the BaGaSbF(100) surface [P4/nmm, no. 129] (4.8-Å-thick slab) was studied in TM (remark: doubtful: it includes the strain energy of another functional's geometry), where its surface energy equals 0.6 J/m2. Within rev-vdW-DF2, the (110) surface of ZrRuRhGa [F-43m] (4.4 Å film) (remark: doubtful: it includes the strain energy of another functional's geometry) is found to have a surface energy of 2.1 J/m2. Within GGA-PBEsol, the ordered NbW0.5Mo1.5(010) surface [Cmmm, no. 65] (6.7-Å-thick slab) is found to have a surface energy of 3.2 J/m2. the Y3CuAl3Ge2(10-10) surface [P-62m, no. 189] (18.1-Å-thick slab) was studied in DFT-LDA (remark: doubtful: it includes the strain energy of another functional's geometry), where its surface energy equals 1.4 J/m2. Within r2SCAN+SOC, the In2Se(0001) surface [P6_3/mmc, no. 194] (22.5-Å-thick slab) is found to have a surface energy of 0.2 J/m2. The (0001) surface of C40 NbSi2 [P6222] (8.8 Å film) was studied in r²SCAN, where its surface energy equals 2.4 J/m2. Within GGA-PBEsol, the La2Au(001) surface [Pnma, no. 62] (9.4-Å-thick slab) is found to have a surface energy of 0.9 J/m2. Within r2SCAN+D3(BJ), the B5As3Sb2(100) surface [C2, no. 5] (15.7-Å-thick slab) is found to have a surface energy of 1.9 J/m2. The (010) surface of Cd4ZnSeTe4 [Cm] (4.5 Å film) was studied in GGA-PBEsol, where its surface energy equals 0.2 J/m2. the Mg8In3(100) surface [C2/m, no. 12] (9.6-Å-thick slab) was studied in MACE-MPA-0 (machine-learned potential), where its surface energy equals 0.6 J/m2. Within r²SCAN, the Ti5MnIr6(001) surface [P2/m, no. 10] (13.2-Å-thick slab) (remark: not the ground state) is found to have a surface energy of 2.1 J/m2. Within r²SCAN, the InSn(110) surface [I4_1/amd, no. 141] (5.1-Å-thick slab) is found to have a surface energy of 0.4 J/m2. Within HSE, the Cd2ZnSe3(11-20) surface [P3m1, no. 156] (4.2-Å-thick slab) is found to have a surface energy of 0.2 J/m2. the ordered Sr0.8Ca0.2O(110) surface [I4/m, no. 87] (5.6-Å-thick slab) was studied in vdW-DF (remark: doubtful: it includes the strain energy of another functional's geometry), where its surface energy equals 1.1 J/m2. Within GGA-PBEsol, the Co3Ge2(10-11) surface [R-3m, no. 166] (16.6-Å-thick slab) is found to have a surface energy of 1.8 J/m2. the CaAuSb(11-20) surface [P6_3mc, no. 186] (4.6-Å-thick slab) was studied in PET-MAD-S 1.6 (machine-learned potential) (remark: doubtful), where its surface energy equals 0.8 J/m2. The (11-20) surface of Sc3Sb2S [P-3m1] (3.9 Å film) was studied in HSE (remark: doubtful: it includes the strain energy of another functional's geometry), where its surface energy equals 0.8 J/m2. Within OFR2, the (001) surface of CsAuTeSe2 [C2/c] (14.5 Å film) (remark: doubtful: it includes the strain energy of another functional's geometry) is found to have a surface energy of 0.1 J/m2. the YAgSe2(11-20) surface [P-3m1, no. 164] (12.1-Å-thick slab) was studied in r2SCAN+D3(BJ)-ATM, where its surface energy equals 0.8 J/m2. the Ir2PdSi2(100) surface [P4/mbm, no. 127] (17.5-Å-thick slab) was studied in mBEEF (remark: doubtful: it includes the strain energy of another functional's geometry), where its surface energy equals 2.2 J/m2. the CaZn(11-20) surface [R-3m, no. 166] (6.5-Å-thick slab) was studied in HSEsol (remark: doubtful: it includes the strain energy of another functional's geometry), where its surface energy equals 0.8 J/m2. the NaSrBi(10-10) surface [P-62m, no. 189] (14.4-Å-thick slab) was studied in PET-OMAD-S (machine-learned potential), where its surface energy equals 0.6 J/m2. Within HSE12s, the Ni2AuIn4(10-11) surface [R-3m, no. 166] (3.6-Å-thick slab) (remark: doubtful: it includes the strain energy of another functional's geometry) is found to have a surface energy of 0.8 J/m2. the BaPdAg2Ga4(10-10) surface [R-3m, no. 166] (6.3-Å-thick slab) was studied in MACE-MPA-0 (machine-learned potential), where its surface energy equals 0.7 J/m2. the Co6PdNi(11-20) surface [P3m1, no. 156] (3.8-Å-thick slab) was studied in HSEsol (remark: doubtful: it includes the strain energy of another functional's geometry), where its surface energy equals 1.8 J/m2. Within HSE, the Ta4FePt(101) surface [P4/mcc, no. 124] (3.9-Å-thick slab) (remark: doubtful: it includes the strain energy of another functional's geometry) is found to have a surface energy of 2.8 J/m2. the Mg2Pd3Zn(101) surface [P4/mmm, no. 123] (11.4-Å-thick slab) was studied in r²SCAN, where its surface energy equals 1.6 J/m2. Within r2SCAN+rVV10, the SrCo2N2(101) surface [I4/mcm, no. 140] (12.1-Å-thick slab) is found to have a surface energy of 1.4 J/m2. Within PET-MAD-S 1.6 (machine-learned potential), the (110) surface of TiPt [P4/mmm] (13.8 Å film) is found to have a surface energy of 2.2 J/m2. the AgHgSI(010) surface [P2_12_12_1, no. 19] (3.8-Å-thick slab) was studied in HSE, where its surface energy equals 0.1 J/m2. the Cs2PtF4Cl2(100) surface [I4/mmm, no. 139] (13.9-Å-thick slab) was studied in SevenNet-0 (machine-learned potential), where its surface energy equals 0.1 J/m2. the Ca3Y(100) surface [P4/nmm, no. 129] (9.4-Å-thick slab) was studied in WC (remark: doubtful: it includes the strain energy of another functional's geometry), where its surface energy equals 0.8 J/m2.